gaseous Fe(phen)2(CNS)2, from the crystal with space group Pbcn, 4 formula units per primitive cell; r2SCAN on an unrelaxed geometry taken from a crystal; energy of the S = 1 state relative to the S = 2 state 102 kJ mol⁻¹; energy of the S = 0 state relative to the S = 2 state 114 kJ mol⁻¹